First-principles data

According to HSE06, a silver substitutional on titanium in tetragonal SrTiO<sub>3</sub> (charge -1, spin 1, about C1 symmetry, nucleus: Ag with 6 O at 2.07 to 2.09 Å, part of the defect and with the most spin) (remark: transition-metal guests' couplings missed their lab check; some of the distortion may be the host's own; the orbital term is left out, and may be large) has a ¹⁰⁷Ag dipolar hyperfine coupling T (A<sub>∥</sub> = a<sub>iso</sub> + 2T) of 0.29 MHz.

According to r²SCAN on HSE06 geometries, a silver substitutional on gallium in beta-Ga<sub>2</sub>O<sub>3</sub> [C2/m] (charge +1, spin 1/2, on the Ga site with 6 O at a mean 2.00 Å, about C1 symmetry, nucleus: Ag with 6 O at 1.98 to 2.22 Å, part of the defect, 2.15 Å from the atom with the most spin) (remark: transition-metal guests' couplings missed their lab check; the orbital term is left out, and may be large) has a ¹⁰⁷Ag dipolar hyperfine coupling T (A<sub>∥</sub> = a<sub>iso</sub> + 2T) of -21.0 MHz.

At the HSE06 level, a silver substitutional on silicon in 4H-SiC (4H polytype, charge -1, spin 1, on the hexagonal site of Si, about C3v symmetry, nucleus: Ag with 4 C at 2.13 to 2.15 Å, part of the defect, 2.14 Å from the atom with the most spin) (remark: transition-metal guests' couplings missed their lab check; the orbital term is left out, and may be large) shows a ¹⁰⁷Ag dipolar hyperfine coupling T (A<sub>∥</sub> = a<sub>iso</sub> + 2T) of 11.1 MHz.